r²SCAN predicts that Hf₃Ni₅ intermetallic [#63] (remark: with spin-orbit coupling) has an energy relative to competing phases of 41 meV/atom.

r²SCAN predicts that HfZrN₂ (hafnium zirconium nitride) [#166] (remark: with spin-orbit coupling) has an energy relative to competing phases of 51 meV/atom.